We ran PET-OMat-S (machine-learned potential) on Cr2WSi6 (C222) (remark: without LO-TO splitting) and found that its highest zone-center phonon frequency is 461 cm-1.
We ran GGA-PBEsol on Sn2Ag2Co (P-6m2) (remark: without LO-TO splitting) and found that its highest zone-center phonon frequency is 219 cm-1.
When SnZnO3 (C2/m) is calculated with GGA-PBE (remark: without LO-TO splitting), the highest zone-center phonon frequency is 658 cm-1.
We ran SevenNet-l3i5+D3(BJ) (machine-learned potential) on Hf2PS2Cl (Pm) (remark: without LO-TO splitting) and found that its highest zone-center phonon frequency is 343 cm-1.
When Al2PAs (R3m) is calculated with GGA-PBEsol (remark: without LO-TO splitting), the highest zone-center phonon frequency is 417 cm-1.
We ran PET-OMat-S (machine-learned potential) on NiCoB2 (P2_1/m) (remark: without LO-TO splitting) and found that its highest zone-center phonon frequency is 715 cm-1.
We ran SevenNet-l3i5+D3(BJ) (machine-learned potential) on Ag2Na3Cl5 (C2/m) (remark: without LO-TO splitting) and found that its highest zone-center phonon frequency is 199 cm-1.
When Al2GaAsSb2 (Imm2) is calculated with MACE-MPA-0 (machine-learned potential) (remark: without LO-TO splitting), the highest zone-center phonon frequency is 316 cm-1.
We ran PET-OMAD-S (machine-learned potential) on NbTaN2 (P-6m2) (remark: without LO-TO splitting) and found that its highest zone-center phonon frequency is 598 cm-1.
When a 2D sheet of graphite (C) (P6_3/mmc) (4-layer stack) is calculated with DFT-LDA (remark: without LO-TO splitting), the highest zone-center phonon frequency is 1617 cm-1.
When Ga2TaScAs2 (F222) is calculated with SevenNet-0 (machine-learned potential) (remark: without LO-TO splitting), the highest zone-center phonon frequency is 264 cm-1.
When SnTiHf2S8 (P2/m) is calculated with PET-OMAD-S+D3(BJ) (machine-learned potential) (remark: without LO-TO splitting), the highest zone-center phonon frequency is 347 cm-1.
When Zr3Hf (P-6m2) is calculated with SevenNet-0 (machine-learned potential) (remark: without LO-TO splitting), the highest zone-center phonon frequency is 101 cm-1.
When FeCo4 (I4/mmm) is calculated with GGA-PBEsol (remark: without LO-TO splitting), the highest zone-center phonon frequency is 299 cm-1.
When Ge2NI (Pmn21) is calculated with rev-vdW-DF2 (remark: without LO-TO splitting), the highest zone-center phonon frequency is 607 cm-1.
When MoVH (Cm) is calculated with AM05 (remark: without LO-TO splitting), the highest zone-center phonon frequency is 1575 cm-1.